Computed values

Q: What does MACE-MPA-0 (machine-learned potential) give for the (010) surface plane of Ca3Mg2Ga4 intermetallic in C2/m, No. 12 (9.0 Å thick layer)?
A: The surface energy per unit area is 0.75 J/m^2.